| Compound | Symmetry | Functional | Result |
|---|---|---|---|
| yttrium manganese gallium germanide Y$_2$Mn$_{12}$GaGe$_{11}$ | #183 | DFT (r2SCAN) | average atomic basin volume of yttrium from Bader analysis 14.0 Å³; average atomic basin volume of manganese from Bader analysis 12.0 Å³; average atomic basin volume of gallium from Bader analysis 16.0 Å³; average atomic basin volume of germanium from Bader analysis 17.6 Å³ |
| C$_{16}$H$_{13}$BrO$_2$S | #2 | r2SCAN+rVV10 | average atomic basin volume of carbon from Bader analysis 10.3 Å³; average atomic basin volume of hydrogen from Bader analysis 6.5 Å³; average atomic basin volume of oxygen from Bader analysis 16.0 Å³; average atomic basin volume of sulfur from Bader analysis 16.2 Å³; average atomic basin volume of bromine from Bader analysis 33.8 Å³ |
| strontium gold uranium sulfide Sr$_2$AuUS$_5$ | #36 | DFT (r2SCAN) | average atomic basin volume of strontium from Bader analysis 19.0 Å³; average atomic basin volume of gold from Bader analysis 23.4 Å³; average atomic basin volume of uranium from Bader analysis 18.6 Å³; average atomic basin volume of sulfur from Bader analysis 27.6 Å³ |
| Ag3MnO4 | C2/c | r2SCAN+U | average atomic basin volume of silver from Bader analysis 18.2 Å³; average atomic basin volume of manganese from Bader analysis 7.7 Å³; average atomic basin volume of oxygen from Bader analysis 13.0 Å³ |
| cobalt zinc carbide Co$_2$ZnC | #166 | DFT (r2SCAN) | average atomic basin volume of cobalt from Bader analysis 9.8 Å³; average atomic basin volume of zinc from Bader analysis 13.4 Å³; average atomic basin volume of carbon from Bader analysis 7.6 Å³ |
| K2Pd3Tl | R-3m | DFT (r2SCAN) | average atomic basin volume of potassium from Bader analysis 18.2 Å³; average atomic basin volume of palladium from Bader analysis 23.8 Å³; average atomic basin volume of thallium from Bader analysis 24.5 Å³ |
| MgInSn$_2$ intermetallic | #123 | DFT (r2SCAN) | average atomic basin volume of magnesium from Bader analysis 7.7 Å³; average atomic basin volume of indium from Bader analysis 25.6 Å³; average atomic basin volume of tin from Bader analysis 34.1 Å³ |
| Cr$_5$Se$_6$Te$_2$ | #12 | DFT (r2SCAN) | average atomic basin volume of chromium from Bader analysis 11.1 Å³; average atomic basin volume of tellurium from Bader analysis 33.1 Å³; average atomic basin volume of selenium from Bader analysis 26.3 Å³ |